First-principles data

At the PBEsol+DMFT level, S substituting for N (site 4 of 4) in Ta2Nb4VN7 [P-6m2] (3.57% S) shows a highest long-lived on-site d-electron moment in the paramagnetic (PM) phase of 0.097 μB and a max. instantaneous d moment of 1.714 μB.
At the PBEsol+DMFT level, the (110) surface of Pt5Ni4 [I4/mmm] (11.3 Å film) shows a highest long-lived on-site d-electron moment in the paramagnetic (PM) phase of 0.543 μB, a max. instantaneous d moment of 1.072 μB and a QP mass enhancement of 1.786.
According to PBEsol+DMFT, an As1 Cr1 Pd1(010) slab [Pnma] (3.8 Å thick) has a highest long-lived on-site d-electron moment in the paramagnetic (PM) phase of 4.246 μB and a max. instantaneous d moment of 4.349 μB.
At the PBEsol+DMFT level, Cr on the Nb site in L12 NbRu₃ (1/8 substitution) shows a highest long-lived on-site d-electron moment in the paramagnetic (PM) phase of 0.302 μB and a max. instantaneous d moment of 2.107 μB.
According to PBEsol+DMFT, Br6 Ca2 Mn1 [P-31m] has a highest long-lived on-site d-electron moment in the paramagnetic (PM) phase of 4.875 μB and a max. instantaneous d moment of 4.887 μB.
According to PBEsol+DMFT, a neutral Co vacancy defect (10-fold site) in Ca1 Co6 Sb4 [P-6m2] (supercell of 33 atoms) has a highest long-lived on-site d-electron moment in the paramagnetic (PM) phase of 0.509 μB and a max. instantaneous d moment of 1.469 μB.
According to PBEsol+DMFT, Tl2MnBr4Cl2 [I4/mmm] has a highest long-lived on-site d-electron moment in the paramagnetic (PM) phase of 3.266 μB and a max. instantaneous d moment of 3.480 μB.
At the PBEsol+DMFT level, CoNi2Ga3 [P4/mmm] shows a highest long-lived on-site d-electron moment in the paramagnetic (PM) phase of 0.221 μB and a max. instantaneous d moment of 1.386 μB.
At the PBEsol+DMFT level, Ta on the Nb site in Co5 Nb1 [F-43m] (1/4 substitution) shows a highest long-lived on-site d-electron moment in the paramagnetic (PM) phase of 1.369 μB and a max. instantaneous d moment of 1.780 μB.
At the PBEsol+DMFT level, Ba1 Ca1 Mn2 O5 [P4/mmm] (remark: not the ground state) shows a highest long-lived on-site d-electron moment in the paramagnetic (PM) phase of 3.836 μB and a max. instantaneous d moment of 3.930 μB.
According to PBEsol+DMFT, Fe substituting for Zn in wurtzite ZnTe [P63mc] (1 in 18) (remark: doubtful: the run may have ended in a false, metastable or unconverged electronic or spin state) has a highest long-lived on-site d-electron moment in the paramagnetic (PM) phase of 3.847 μB and a max. instantaneous d moment of 3.875 μB.
At the PBEsol+DMFT level, N on the C site in C1 Si1 V3 [Cmcm] (1/6 substitution) shows a highest long-lived on-site d-electron moment in the paramagnetic (PM) phase of 0.163 μB and a max. instantaneous d moment of 1.830 μB.
According to PBEsol+DMFT, Na on the Sn site in A15 Nb₃Sn (Na doping level: 25%) has a highest long-lived on-site d-electron moment in the paramagnetic (PM) phase of 0.170 μB and a max. instantaneous d moment of 1.759 μB.
According to PBEsol+DMFT, Ru on the Fe site in Heusler FeCo₂Ga (1/8 substitution) has a highest long-lived on-site d-electron moment in the paramagnetic (PM) phase of 2.609 μB and a max. instantaneous d moment of 2.808 μB.
According to PBEsol+DMFT, Ga2 Mn2 Sn1 [P-3m1] has a highest long-lived on-site d-electron moment in the paramagnetic (PM) phase of 2.770 μB and a max. instantaneous d moment of 3.115 μB.
At the PBEsol+DMFT level, Mn substituting for V in alpha-Sr2VO4 [I4/mmm] (1 in 5) shows a highest long-lived on-site d-electron moment in the paramagnetic (PM) phase of 2.912 μB and a max. instantaneous d moment of 3.104 μB.
According to PBEsol+DMFT, a C1 Cr1 N1 Nb1(11-20) slab [R3m] (4.6 Å thick) has a highest long-lived on-site d-electron moment in the paramagnetic (PM) phase of 0.715 μB, a max. instantaneous d moment of 2.087 μB and a QP mass enhancement of 1.499.
According to PBEsol+DMFT, Cr on the Zn site in Ga2 O4 Zn1 [I4₁/amd] (1/4 substitution) has a highest long-lived on-site d-electron moment in the paramagnetic (PM) phase of 3.861 μB and a max. instantaneous d moment of 3.900 μB.
According to PBEsol+DMFT, Ge substituting for Mn in YMn3Al4O12 [Im-3] (1 in 6) (remark: not the ground state) has a highest long-lived on-site d-electron moment in the paramagnetic (PM) phase of 4.809 μB and a max. instantaneous d moment of 4.827 μB.
According to PBEsol+DMFT, a sheet of Li2PdI6 [P-31m] (1 layer) has a highest long-lived on-site d-electron moment in the paramagnetic (PM) phase of 0.000 μB and a max. instantaneous d moment of 0.873 μB.
At the PBEsol+DMFT level, Al2 Cu1 Ti3 [P2/m] shows a highest long-lived on-site d-electron moment in the paramagnetic (PM) phase of 0.355 μB, a max. instantaneous d moment of 1.688 μB and a QP mass enhancement of 1.366.
According to PBEsol+DMFT, Ni on the Bi site (site 2 of 2) in Bi4 Ge1 Te7 [P-3m1] (1/12 substitution) has a highest long-lived on-site d-electron moment in the paramagnetic (PM) phase of 0.431 μB and a max. instantaneous d moment of 1.006 μB.
According to PBEsol+DMFT, Fe13 Ge3 [Pm-3m] has a highest long-lived on-site d-electron moment in the paramagnetic (PM) phase of 2.422 μB and a max. instantaneous d moment of 2.653 μB.
At the PBEsol+DMFT level, Sb on the As site in As2 Mn3 Si1 Ti3 [P-62m] (1/6 substitution) shows a highest long-lived on-site d-electron moment in the paramagnetic (PM) phase of 1.723 μB and a max. instantaneous d moment of 2.562 μB.
At the PBEsol+DMFT level, neutral Mn on the Rh site in As1 Mn1 Rh1 [P6₃mc] (supercell of 36 atoms) shows a highest long-lived on-site d-electron moment in the paramagnetic (PM) phase of 3.616 μB and a max. instantaneous d moment of 3.753 μB.
According to PBEsol+DMFT, an Al4 Cu2 Fe1(0001) slab [R-3m] (19.7 Å thick) has a highest long-lived on-site d-electron moment in the paramagnetic (PM) phase of 0.619 μB, a max. instantaneous d moment of 1.696 μB and a QP mass enhancement of 1.526.
At the PBEsol+DMFT level, Ni on the P site in wurtzite-derived Zn₂PN₃ (Ni doping level: 25%) shows a highest long-lived on-site d-electron moment in the paramagnetic (PM) phase of 0.548 μB and a max. instantaneous d moment of 1.282 μB.
At the PBEsol+DMFT level, an Al1 Cr1 F6(11-20) slab [R-3] (5.0 Å thick) shows a highest long-lived on-site d-electron moment in the paramagnetic (PM) phase of 2.926 μB and a max. instantaneous d moment of 3.006 μB.
According to PBEsol+DMFT, Br substituting for S in CrAg3S4 [I-42m] (1 in 16) has a highest long-lived on-site d-electron moment in the paramagnetic (PM) phase of 1.937 μB and a max. instantaneous d moment of 2.562 μB.
According to PBEsol+DMFT, a neutral Al vacancy defect (14-fold site) in Al6 Co1 Cu3 Ni2 [Cmmm] (supercell of 24 atoms) has a highest long-lived on-site d-electron moment in the paramagnetic (PM) phase of 0.266 μB and a max. instantaneous d moment of 1.350 μB.
According to PBEsol+DMFT, α-Co [P6₃/mmc] has a highest long-lived on-site d-electron moment in the paramagnetic (PM) phase of 0.621 μB, a max. instantaneous d moment of 1.577 μB and a QP mass enhancement of 1.972.
At the PBEsol+DMFT level, I on the Cl site (3-fold site) in Cl8 Mn3 Na2 [R-3m] (1/16 substitution) shows a highest long-lived on-site d-electron moment in the paramagnetic (PM) phase of 4.877 μB and a max. instantaneous d moment of 4.889 μB.